crystal & symmetry & theory & remark & ΔE relative to I41/amd [meV per atom] \\
\hline
IrPt & R-3m & rev-vdW-DF2 & doubtful: it includes the strain energy of another functional's geometry & 16.05 \\